1. HfO2 (monoclinic, P21/c), σ_ij = 0 for all components: r2SCAN+rVV10 mean Bader charge of Hf 2.72 e, mean Bader charge of O -1.36 e